- Pt6CoIrSi8 in Cm: MS2 (remark: doubtful: it includes the strain energy of another functional's geometry) Pt3IrSi4–Pt3CoSi4 mixing energy (Cm endmembers as reference) 2.145 meV/atom